Simulation summary

In₂O₃(111) (bixbyite, Ia-3, fluorinated surface, 3.4 F/nm²), ligand transfer F* + Al(CH3)3 → CH3* + AlF(CH3)2, which hands CH3 to a top In atom (originally bonded to 3 O and 3 F), in-plane supercell area: 1.78 nm2 by r²SCAN+rVV10 => product-state length of the new C-In bond 2.20 Å